First-principles data

bare Ru(0001) slab, reaction MoOF4 → MoF4* + O*, 1.01 nm² surface unit cell; r²SCAN+rVV10 (remark: a structure isn't fully relaxed; an unconfirmed saddle); Bader charge of the reacting Ru atom at the transition state 0.12 e; Bader charge of the reacting Mo atom at the transition state 2.18 e; Bader charge of the reacting O atom at the transition state -0.97 e